When Ba8InGa2 [C2/m, monoclinic] is calculated with r2SCAN, the saturation magnetization is 0.024 T and the electron spin polarisation at ε_F is 83 %.
We ran r2SCAN on Zr2Fe2Al [Cmmm, orthorhombic] and found that its saturation magnetization is 0.44 T and its electron spin polarisation at ε_F is -12 %.
We ran r2SCAN+U on InPuSn2Cl8 [P-1, triclinic] and found that its saturation magnetization is 0.15 T.
We ran r2SCAN on Ac2Mn2As2O3 [I4/mmm, tetragonal] and found that its saturation magnetization is 0.56 T and its electron spin polarisation at ε_F is 90 %.